Task: estimate the DFT-HSE06 result for interstitial O atom in the vicinity of the a-HfO$_2$/a-SiO$_2$ interface (6.0 Å into the amorphous HfO2 from interface 1, bonded to 2 O at charge +2, bonded to 3 Hf at charge -2) (remark: one site in one model; a metastable level; includes a wider rearrangement of the stack; the defect moves or rebonds away from this site; not converged with the cell's size; its depth differs with its charge; this method missed its lab check; includes rebonding).
Answer: vertical level above valence band of amorphous HfO2 (charge -1 to -2) 2.85 eV, relaxation energy after the vertical transition (charge -1 to -2) 1.66 eV, vertical level above valence band of amorphous HfO2 (charge -2 to -1) 0.06 eV, relaxation energy after the vertical transition (charge -2 to -1) 1.12 eV and mass-weighted displacement ΔQ between the charge states (-1/-2) 5.9 amu^½ Å